r2SCAN run on AgZn2InS4 (Pmn21), temperature: 300 finished: lattice thermal conductivity in its best direction at 300 K by the Boltzmann equation in r2SCAN = 4.04 W/(m K), mean lattice thermal conductivity with one isotope of each element at 300 K by the Boltzmann equation in r2SCAN = 3.85 W/(m K), share of the heat-carrying phonons' scattering that is by four-phonon collisions at 300 K by the Boltzmann equation in r2SCAN = 26.9 %, free path beyond which half of the heat is carried at 300 K by the Boltzmann equation in r2SCAN = 124.2 nm, lattice thermal conductivity along a at 300 K by the Boltzmann equation in r2SCAN = 3.90 W/(m K), lattice thermal conductivity along b at 300 K by the Boltzmann equation in r2SCAN = 3.50 W/(m K)